{"compound": "tetragonal CeAgAsO", "space_group": "P4/nmm", "method": "r²SCAN", "permittivity at 633 nm (ε1)": -5.3, "permittivity at 633 nm (ε2)": 7.5}
{"compound": "orthorhombic rhodium monoboride", "space_group": "Pnma", "method": "r²SCAN", "permittivity at 633 nm (ε1)": 9.5, "permittivity at 633 nm (ε2)": 34}
{"compound": "tetragonal CaSn3", "space_group": "P4mm", "method": "r²SCAN", "permittivity at 633 nm (ε1)": -29, "permittivity at 633 nm (ε2)": 27}
{"compound": "orthorhombic Ir2GeAs", "space_group": "Pmc21", "method": "r²SCAN", "permittivity at 633 nm (ε1)": 12, "permittivity at 633 nm (ε2)": 15}
{"compound": "orthorhombic Fe5Ni", "space_group": "Cmmm", "method": "r²SCAN", "permittivity at 633 nm (ε1)": -4.2, "permittivity at 633 nm (ε2)": 18}
{"compound": "tetragonal La2YMg3", "space_group": "P4/mmm", "method": "r²SCAN", "permittivity at 633 nm (ε1)": -8.4, "permittivity at 633 nm (ε2)": 18}
{"compound": "tetragonal Y3Ag2Au", "space_group": "P4/mmm", "method": "r²SCAN", "permittivity at 633 nm (ε1)": -4.0, "permittivity at 633 nm (ε2)": 5.9}
{"compound": "SrCu5Ge2", "space_group": "Immm", "method": "r²SCAN", "permittivity at 633 nm (ε1)": -9.5, "permittivity at 633 nm (ε2)": 12}
{"compound": "monoclinic SrIr2Sb2", "space_group": "C2/m", "method": "r²SCAN", "permittivity at 633 nm (ε1)": 7.6, "permittivity at 633 nm (ε2)": 15}
{"compound": "tetragonal Hf5RuRh4", "space_group": "P4/mmm", "method": "r²SCAN", "permittivity at 633 nm (ε1)": -2.4, "permittivity at 633 nm (ε2)": 8.8}
{"compound": "rhombohedral ScHf4S8", "space_group": "R-3m", "method": "r²SCAN", "permittivity at 633 nm (ε1)": 2.6, "permittivity at 633 nm (ε2)": 2.1}
{"compound": "orthorhombic DyPtGa", "space_group": "Pnma", "method": "r²SCAN", "permittivity at 633 nm (ε1)": -2.4, "permittivity at 633 nm (ε2)": 13}
{"compound": "cubic PtBi3", "space_group": "Im-3", "method": "r2SCAN+rVV10", "permittivity at 633 nm (ε1)": -8.6, "permittivity at 633 nm (ε2)": 23}
{"compound": "monoclinic Cu8Au2Si", "space_group": "C2/m", "method": "r²SCAN", "permittivity at 633 nm (ε1)": -12, "permittivity at 633 nm (ε2)": 8.5}
{"compound": "rhombohedral MgZn6Ga12", "space_group": "R-3", "method": "r²SCAN", "permittivity at 633 nm (ε1)": -38, "permittivity at 633 nm (ε2)": 26}
{"compound": "HfIr", "space_group": "Cmcm", "method": "r²SCAN", "permittivity at 633 nm (ε1)": 5.4, "permittivity at 633 nm (ε2)": 23}
{"compound": "cubic Mg4Co7Sb6", "space_group": "Im-3m", "method": "r²SCAN", "permittivity at 633 nm (ε1)": 3.5, "permittivity at 633 nm (ε2)": 21}
{"compound": "trigonal Zr2O", "space_group": "P-31m", "method": "r²SCAN", "permittivity at 633 nm (ε1)": 6.6, "permittivity at 633 nm (ε2)": 19}
{"compound": "Sc2AgSn4", "space_group": "I4/mmm", "method": "r²SCAN", "permittivity at 633 nm (ε1)": -5.8, "permittivity at 633 nm (ε2)": 25}
{"compound": "tetragonal Y3Au2", "space_group": "P4/mbm", "method": "r²SCAN", "permittivity at 633 nm (ε1)": -9.8, "permittivity at 633 nm (ε2)": 14}
{"compound": "hexagonal SrCuAg", "space_group": "P-6m2", "method": "r²SCAN", "permittivity at 633 nm (ε1)": -6.7, "permittivity at 633 nm (ε2)": 12}
{"compound": "tetragonal InGa2Bi2", "space_group": "P4/mbm", "method": "r2SCAN+rVV10", "permittivity at 633 nm (ε1)": -38, "permittivity at 633 nm (ε2)": 38}
{"compound": "hexagonal Zr5Sn3Te", "space_group": "P63/mcm", "method": "r²SCAN", "permittivity at 633 nm (ε1)": 0.32, "permittivity at 633 nm (ε2)": 18}
{"compound": "tetragonal Sc2Ru5GeSi2", "space_group": "P4/mbm", "method": "r²SCAN", "permittivity at 633 nm (ε1)": 12, "permittivity at 633 nm (ε2)": 15}
{"compound": "hexagonal LaRh6SiSb3", "space_group": "P-6m2", "method": "r²SCAN", "permittivity at 633 nm (ε1)": 8.2, "permittivity at 633 nm (ε2)": 22}
{"compound": "tetragonal InSn3Se4", "space_group": "P4/mmm", "method": "r2SCAN+rVV10", "permittivity at 633 nm (ε1)": 11, "permittivity at 633 nm (ε2)": 27}
{"compound": "rhombohedral SrCu4P2", "space_group": "R-3m", "method": "r²SCAN", "permittivity at 633 nm (ε1)": 9.1, "permittivity at 633 nm (ε2)": 16}
{"compound": "orthorhombic La2Ge2Bi", "space_group": "Cmmm", "method": "r2SCAN+rVV10", "permittivity at 633 nm (ε1)": 2.1, "permittivity at 633 nm (ε2)": 22}
{"compound": "tetragonal SrCaMg2Ni", "space_group": "P4/mmm", "method": "r²SCAN", "permittivity at 633 nm (ε1)": -3.3, "permittivity at 633 nm (ε2)": 14}
{"compound": "tetragonal Sc4TiPt5", "space_group": "P4/mmm", "method": "r²SCAN", "permittivity at 633 nm (ε1)": -6.9, "permittivity at 633 nm (ε2)": 7.4}
{"compound": "orthorhombic TaPd6Cu5", "space_group": "Cmmm", "method": "r²SCAN", "permittivity at 633 nm (ε1)": -3.2, "permittivity at 633 nm (ε2)": 29}
{"compound": "tetragonal La2Ir4ZnAs3", "space_group": "P-4m2", "method": "r²SCAN", "permittivity at 633 nm (ε1)": 5.7, "permittivity at 633 nm (ε2)": 18}